Computed values

Within PBEsol, AlZnCuTi (Pmmm) (on the lattice of TiAuZnAl) is found to have an electronic density of states near the Fermi level (within about 0.2 eV) of 0.755 states/eV per atom and a ⟨vF⟩ of 3.465 10⁵ m/s.
Ni2FeTe4 (C2/m) (+3% biaxial strain in the (001) plane) was studied in rMS-RPBEl, where its electronic density of states near the Fermi level (within about 0.2 eV) equals 0.700 states/eV per atom.